DFT results

We ran r2SCAN on Mg3CdS4 (No. 215) and found that its unit-cell parameter a is 5.708 angstrom, its crystallographic density Dx is 2.800 g cm⁻³, its ⟨dNN⟩ is 2.461 angstrom, its smallest first-neighbour distance of magnesium is 2.449 angstrom and its maximum first-shell Mg–neighbour separation r_max is 2.449 angstrom. We ran r2SCAN on SnGeTe2 (No. 8) and found that its average volume per atom is 30.2 Å³/atom. We ran HSE06 on ZrPdGa (No. 187) and found that its average volume per atom is 17.2 Å³/atom. When Li4OBr2 (No. 139) (+2.25% [110] uniaxial strain) is calculated with PBEsol, the computed minimum vertical band gap is 4.685 eV. When Mg5S2SeTe2 (No. 160) is calculated with PET-OMat-S (machine-learned potential), the B0 is 42 GPa. When In3AlN2P2 (No. 38) is calculated with PBEsol, the maximum zone-centre phonon frequency ω_max of the modelled cell is 488.5 cm^-1. We ran PBEsol on Mo6Sn2O (No. 225) and found that its B0 is 218 GPa. We ran SevenNet-0 (machine-learned potential) on Cs4H3F (No. 139) and found that its E_form is -0.77 eV/atom.